First-principles data

[LDA] UPtAl (P-62m) (remark: doubtful: it includes the strain energy of another functional's geometry): formation energy from the elements = -0.54 eV/atom
[MACE-MPA-0 (machine-learned potential)] triclinic CoNiAl12 (P-1): formation energy from the elements = -0.16 eV/atom
[HSE06] trigonal BeCdHgS3 (P3m1): formation energy from the elements = -0.56 eV/atom
[r²SCAN] tetragonal RhPt2 (I41/amd): formation energy from the elements = -0.01 eV/atom
[PBEsol] Hf2Zr3Ti5Zn10 (I4mm): formation energy from the elements = -0.23 eV/atom
[PBEsol] tetragonal Pd2Te (I4/mmm): formation energy from the elements = -0.29 eV/atom
[PBEsol] monoclinic Y2Se3 (yttrium(III) selenide) (C2/c): formation energy from the elements = -1.89 eV/atom
[BEEF-vdW] monoclinic CoGe (C2/m): formation energy from the elements = -0.15 eV/atom
[SCAN] CuAg2InTiSe4 (P-42m): formation energy from the elements = -0.52 eV/atom
[PBEsol] tetragonal Sn2HgS3 (I4/mmm): formation energy from the elements = -0.34 eV/atom
[r²SCAN] Hf5TiRh4 (P4/mmm): formation energy from the elements = -0.72 eV/atom
[r2SCAN+rVV10] tetragonal KRb4AuO2Te (P4/mmm) (remark: doubtful: it includes the strain energy of another functional's geometry): formation energy from the elements = -1.20 eV/atom
[r2SCAN-L] monoclinic K2RbAg3O6 (P2/m): formation energy from the elements = -0.80 eV/atom
[HSE06] rhombohedral MgYAu4Zn2 (R-3m) (remark: doubtful: it includes the strain energy of another functional's geometry): formation energy from the elements = -0.54 eV/atom
[r²SCAN] monoclinic MnPdCo3Ni3 (Pm): formation energy from the elements = -0.02 eV/atom
[PET-OMat-S (machine-learned potential)] hexagonal Zr2Co3Al (P63/mmc): formation energy from the elements = -0.48 eV/atom
[r²SCAN] monoclinic GaAlSTe2 (Cc): formation energy from the elements = -0.64 eV/atom
[MACE-MPA-0 (machine-learned potential)] monoclinic CoPdPt2Cu10 (Pm): formation energy from the elements = -0.02 eV/atom
[r2SCAN+rVV10] hexagonal MnCrIr6 (P-6m2): formation energy from the elements = -0.20 eV/atom
[PBEsol+D3(BJ)] monoclinic AlGaPSb (Pm): formation energy from the elements = -0.18 eV/atom
[TM] Zr5Ru (C2/m) (remark: doubtful: it includes the strain energy of another functional's geometry): formation energy from the elements = -0.18 eV/atom
[vdW-DF2] Ta4TiVO12 (Cm) (remark: doubtful: it includes the strain energy of another functional's geometry): formation energy from the elements = -3.16 eV/atom
[PBEsol] tetragonal Sc2FeIn (P4/mmm): formation energy from the elements = -0.37 eV/atom
[PBEsol] hexagonal MgZnAl (P-62m): formation energy from the elements = -0.06 eV/atom
[vdW-DF2] monoclinic K5H3F2 (C2/m) (remark: doubtful: it includes the strain energy of another functional's geometry): formation energy from the elements = -1.44 eV/atom
[rev-vdW-DF2] rhombohedral Mg4Au2In (R-3m) (remark: doubtful: it includes the strain energy of another functional's geometry): formation energy from the elements = -0.40 eV/atom
[SevenNet-l3i5 (machine-learned potential)] orthorhombic V3Mo (Cmcm): formation energy from the elements = -0.09 eV/atom
[r²SCAN] orthorhombic ZrNiSi (Pnma): formation energy from the elements = -0.94 eV/atom
[SevenNet-0 (machine-learned potential)] tetragonal Nb5WMn4 (P4/mmm): formation energy from the elements = -0.14 eV/atom
[PBEsol] monoclinic Rh2CoSe6 (C2/m): formation energy from the elements = -0.44 eV/atom
[SevenNet-0 (machine-learned potential)] orthorhombic Zr2TeSe (Pmc21): formation energy from the elements = -0.98 eV/atom
[PBEsol] monoclinic Mn2Al5Cd7 (C2): formation energy from the elements = 0.10 eV/atom